First-principles data

GGA-PBEsol predicts that Ge4SSe3 in Pm (remark: doubtful) has a mean electron effective mass of 0.27 m_e.
r2SCAN+D3(BJ) gives a nanosheet of ordered SnS0.5Se1.5 in P21/m (3-layer slab) (remark: doubtful) a mean electron effective mass of 0.40 m_e.
GGA-PBEsol predicts that Cd6Te4SSe in Cm has a mean electron effective mass of 0.06 m_e.
GGA-PBE gives La3Al2GaO9 in P-3m1 a mean electron effective mass of 0.60 m_e.
r²SCAN gives LiCuClBr in P3m1 a mean electron effective mass of 0.34 m_e.
DFT-LDA predicts that a nanosheet of rhombohedral SbI3 in R-3 (3-layer slab) (remark: doubtful: the result may have an error that comes from the set-up or the analysis) has a mean electron effective mass of 0.35 m_e.
r²SCAN gives ZnAlGaSe4 in I-4 a mean electron effective mass of 0.20 m_e.
PBE+D3(BJ) predicts that a nanosheet of BiSbSTe2 in R3m (2-layer slab) has a mean electron effective mass of 0.09 m_e.